1. WLa₂O₆ (No. 12): PBEsol mean distance from the La site to its first shell of neighbours 2.506 Å
2. Ta₂La₃Y₃O₁₄ (No. 5): r2SCAN mean distance from the La site to its first shell of neighbours 2.466 Å